Simulation summary

Formula; Space group; Functional; Formation energy [eV/atom]; lab value
PbSiO3; Pm-3m, cubic; GGA-PBE; -1.77; PbSiO3 (phase not stated): formation enthalpy = -273.7 kcal/mol (298 K)
Ni3Ga4; C2/m, monoclinic; GGA-PBEsol; -0.31; -